{"formula": "the gas-phase dissociative electron attachment e⁻ + PH3 → PH2 + H⁻", "xc": "CCSD(T)//ωB97X-D3(BJ)", "remark": "not checked against measurements", "0 K thermochemical limit for the reaction [eV]": 2.75}
{"formula": "gas-phase dissociative electron attachment e⁻ + Ti(NEtMe)4 → Ti(NEtMe)3⁻ + NEtMe", "xc": "ωB97M-V//ωB97X-D3(BJ)", "remark": "not checked against measurements", "0 K thermochemical limit for the reaction [eV]": 3.06}
{"formula": "the gas-phase dissociative electron attachment e⁻ + PH2Br → PH2 + Br⁻", "xc": "B2GP-PLYP-D3(BJ)//ωB97X-D3(BJ)", "remark": "not checked against measurements", "0 K thermochemical limit for the reaction [eV]": -0.59}
{"formula": "reaction S2F10(g) + e⁻ → SF5⁺(g) + SF5(g) + 2e⁻", "case": "parent molecule: disulfur decafluoride", "xc": "PBE0-D3(BJ)//ωB97X-D3(BJ)", "remark": "not checked against measurements", "0 K thermochemical limit for the reaction [eV]": 11.12}
{"formula": "electron-attachment-induced cleavage of vapor-phase GaHBr2 into neutral GaHBr and the atomic bromine anion", "xc": "CCSD(T)//ωB97X-D3(BJ)", "remark": "not checked against measurements", "0 K thermochemical limit for the reaction [eV]": 0.48}
{"formula": "the gas-phase dissociative electron attachment e⁻ + GaMe2(Me-amd) → GaMe(Me-amd)⁻ + CH3", "case": "Me-amd: N,N'-dimethylacetamidinato", "xc": "r²SCAN-D4//ωB97X-D3(BJ)", "remark": "not checked against measurements", "0 K thermochemical limit for the reaction [eV]": 2.28}
{"formula": "the gas-phase dissociative ionization e⁻ + InMe(OH) → In(OH) + CH3⁺ + 2 e⁻", "xc": "CCSD(T)//ωB97X-D3(BJ)", "remark": "not checked against measurements", "0 K thermochemical limit for the reaction [eV]": 10.39}
{"formula": "the gas-phase dissociative ionization e⁻ + Ti(NH2)2(NMe2)2 → Ti(NH2)2(NMe2)⁺ + NMe2 + 2 e⁻", "xc": "B2GP-PLYP-D3(BJ)//ωB97X-D3(BJ)", "remark": "not checked against measurements", "0 K thermochemical limit for the reaction [eV]": 9.31}
{"formula": "gas-phase ion-pair dissociation e⁻ + SbO2F → SbOF⁺ + O⁻ + e⁻", "xc": "CCSD(T)//ωB97X-D3(BJ)", "remark": "not checked against measurements", "0 K thermochemical limit for the reaction [eV]": 11.28}
{"formula": "gas-phase dissociative ionization e⁻ + Si(nPr)Cl → SiCl⁺ + nPr + 2 e⁻", "xc": "PBE0-D3(BJ)//ωB97X-D3(BJ)", "remark": "not checked against measurements", "0 K thermochemical limit for the reaction [eV]": 10.31}
{"formula": "the gas-phase dissociative ionization e⁻ + ZrCl(OMe)3 → ZrCl(OMe)2⁺ + OCH3 + 2 e⁻", "xc": "ωB97M-V//ωB97X-D3(BJ)", "remark": "not checked against measurements", "0 K thermochemical limit for the reaction [eV]": 11.33}
{"formula": "fragmentation of an isolated WF5(OH) molecule into WF5⁻ and OH upon electron attachment", "xc": "PBE0-D3(BJ)//ωB97X-D3(BJ)", "remark": "not checked against measurements", "0 K thermochemical limit for the reaction [eV]": 1.81}
{"formula": "gas-phase EI fragmentation pathway Si(OH)4 + e⁻ → [Si(OH)3]⁺ + OH + 2e⁻", "xc": "CCSD(T)//ωB97X-D3(BJ)", "remark": "not checked against measurements", "0 K thermochemical limit for the reaction [eV]": 12.63}
{"formula": "dissociative electron ionisation of an isolated COI2 molecule giving neutral CI2, O⁺ and 2 outgoing electrons", "xc": "ωB97M-V//ωB97X-D3(BJ)", "remark": "not checked against measurements; unsure, as CCSD(T) disagrees", "0 K thermochemical limit for the reaction [eV]": 21.21}
{"formula": "dissociative electron ionisation of an isolated SeH(CF3) molecule giving neutral Se(CF3), H⁺ and 2 outgoing electrons", "xc": "PBE0-D3(BJ)//ωB97X-D3(BJ)", "remark": "not checked against measurements", "0 K thermochemical limit for the reaction [eV]": 16.86}
{"formula": "gas-phase dissociative ionization e⁻ + GaMe2(NH3) → GaMe(NH3)⁺ + CH3 + 2 e⁻", "xc": "r²SCAN-D4//ωB97X-D3(BJ)", "remark": "not checked against measurements", "0 K thermochemical limit for the reaction [eV]": 8.17}
{"formula": "the gas-phase dissociative ionization e⁻ + IrMeF → IrMe⁺ + F + 2 e⁻", "xc": "PBE0-D3(BJ)//ωB97X-D3(BJ)", "remark": "not checked against measurements; a ground state's spin is unsure", "0 K thermochemical limit for the reaction [eV]": 12.24}
{"formula": "gas-phase dissociative electron attachment e⁻ + dmp → (CH3)2NCH2CH2⁻ + CH2", "case": "parent molecule: 3-dimethylaminopropyl radical", "xc": "B2GP-PLYP-D3(BJ)//ωB97X-D3(BJ)", "remark": "not checked against measurements", "0 K thermochemical limit for the reaction [eV]": 4.00}
{"formula": "the gas-phase dissociative ionization e⁻ + MoCl2(PMe3) → MoCl(PMe3) + Cl⁺ + 2 e⁻", "xc": "ωB97M-V//ωB97X-D3(BJ)", "remark": "not checked against measurements", "0 K thermochemical limit for the reaction [eV]": 17.11}
{"formula": "reaction AsOCl2(g) + e⁻ → AsOCl⁺(g) + Cl(g) + 2e⁻", "xc": "PBE0-D3(BJ)//ωB97X-D3(BJ)", "remark": "not checked against measurements", "0 K thermochemical limit for the reaction [eV]": 12.06}
{"formula": "gas-phase EI fragmentation pathway NiCl2(NH3) + e⁻ → [NiCl2]⁺ + NH3 + 2e⁻", "xc": "PBE0-D3(BJ)//ωB97X-D3(BJ)", "remark": "not checked against measurements; a ground state's spin is unsure", "0 K thermochemical limit for the reaction [eV]": 12.46}
{"formula": "EI fragmentation C2F3Br + e⁻ → [CF2]⁺ + CFBr + 2e⁻ (gas phase)", "case": "parent molecule: bromotrifluoroethylene", "xc": "PBE0-D3(BJ)//ωB97X-D3(BJ)", "0 K thermochemical limit for the reaction [eV]": 15.01}
{"formula": "gas-phase dissociative ionization e⁻ + WO2(OiPr)2 → WO2(OiPr)⁺ + OiPr + 2 e⁻", "xc": "ωB97M-V//ωB97X-D3(BJ)", "remark": "not checked against measurements", "0 K thermochemical limit for the reaction [eV]": 13.36}
{"formula": "gas-phase EI fragmentation pathway SiCl(NH3) + e⁻ → [SiCl]⁺ + NH3 + 2e⁻", "xc": "CCSD(T)//ωB97X-D3(BJ)", "remark": "not checked against measurements", "0 K thermochemical limit for the reaction [eV]": 8.12}
{"formula": "electron-attachment-induced cleavage of vapor-phase WSF2 into neutral WF2 and the atomic sulfur anion", "xc": "r²SCAN-D4//ωB97X-D3(BJ)", "remark": "not checked against measurements; a ground state's spin is unsure", "0 K thermochemical limit for the reaction [eV]": 3.74}
{"formula": "electron-attachment-induced cleavage of vapor-phase SiH2ClI into neutral SiH2I and the atomic chlorine anion", "xc": "PBE0-D3(BJ)//ωB97X-D3(BJ)", "remark": "not checked against measurements", "0 K thermochemical limit for the reaction [eV]": 0.96}
{"formula": "gas-phase dissociative ionization e⁻ + Ta(NtBu)Br → Ta(NtBu) + Br⁺ + 2 e⁻", "xc": "r²SCAN-D4//ωB97X-D3(BJ)", "remark": "not checked against measurements; includes a large, rough spin-orbit shift; a ground state's spin is unsure", "0 K thermochemical limit for the reaction [eV]": 16.01}
{"formula": "the gas-phase dissociative ionization e⁻ + RuO3F → RuO2F⁺ + O + 2 e⁻", "xc": "ωB97M-V//ωB97X-D3(BJ)", "remark": "not checked against measurements; unsure, as CCSD(T) disagrees; the double hybrid and the other functionals disagree; a ground state's spin is unsure", "0 K thermochemical limit for the reaction [eV]": 13.84}
{"formula": "gas-phase dissociative electron attachment e⁻ + GaCl2(SMe) → GaCl(SMe) + Cl⁻", "xc": "PBE0-D3(BJ)//ωB97X-D3(BJ)", "remark": "not checked against measurements", "0 K thermochemical limit for the reaction [eV]": 0.64}
{"formula": "the gas-phase dissociative ionization e⁻ + PH2(SiH3) → PH(SiH3) + H⁺ + 2 e⁻", "xc": "CCSD(T)//ωB97X-D3(BJ)", "remark": "not checked against measurements", "0 K thermochemical limit for the reaction [eV]": 17.05}
{"formula": "the gas-phase dissociative electron attachment e⁻ + SiCl2(NMe2)2 → SiCl2(NMe2) + NMe2⁻", "xc": "r²SCAN-D4//ωB97X-D3(BJ)", "remark": "not checked against measurements", "0 K thermochemical limit for the reaction [eV]": 3.39}
{"formula": "dissociative electron ionisation of an isolated GeHI2 molecule giving neutral GeHI, I⁺ and 2 outgoing electrons", "xc": "r²SCAN-D4//ωB97X-D3(BJ)", "remark": "not checked against measurements", "0 K thermochemical limit for the reaction [eV]": 12.03}